DFT results

formula & system & functional & remark & result \\
\hline
a free-standing (010) film of 6 cation layers cut from polar orthorhombic (Pca21) Hf0.5Zr0.5O2 & polar axis c, Hf and Zr in alternate planes, with 2 H2O taken up on each face per 27 Å² cell & r2SCAN+rVV10 & not checked against measurements & bulk-referenced out-of-plane strain between cation planes 1 and 2 (labeled from the surface, two-face average) -1.4 %; bulk-referenced out-of-plane strain between cation planes 2 and 3 (labeled from the surface, two-face average) 0.0 %; bulk-referenced out-of-plane strain between cation planes 3 and 4 (labeled from the surface, two-face average) -0.4 % \\
freestanding (100)-oriented monoclinic HfO2 (P21/c) thin film with a thickness of 6 cation layers & 2 O replaced by NH on each surface per 27 Å² cell & r2SCAN+rVV10 & not checked against measurements & bulk-referenced out-of-plane strain between cation planes 1 and 2 (labeled from the surface, two-face average) -5.8 %; bulk-referenced out-of-plane strain between cation planes 2 and 3 (labeled from the surface, two-face average) -0.4 %; bulk-referenced out-of-plane strain between cation planes 3 and 4 (labeled from the surface, two-face average) -0.2 % \\
freestanding (-111)-oriented monoclinic ZrO2 (P21/c) thin film with a thickness of 5 cation layers & bare slab subjected to a biaxial strain of +1.5% & r2SCAN+rVV10 & this method missed its lab check & bulk-referenced out-of-plane strain between cation planes 1 and 2 (labeled from the surface, two-face average) 0.3 %; bulk-referenced out-of-plane strain between cation planes 2 and 3 (labeled from the surface, two-face average) 0.0 % \\